First-principles data

Calculations on an O atom (bonded to 3 In and 1 Ga; 2.68 Å from the defect) at an O vacancy holding two H (charge +2; as one H on metal and a hydroxyl; the missing O was bonded to 2 In and 1 Ga; nearest metals Ga at 1.8 Å, In at 2.3 Å, In at 2.4 Å, Ga at 3.2 Å and In at 3.4 Å) in amorphous InGaZnO4 of low density (5.24 g/cm³) with r²SCAN (remark: such values missed their lab check; a learned potential made the glass) yield a quadrupole coupling C_Q of ¹⁷O of 2.47 MHz and a field-gradient asymmetry η of 0.69.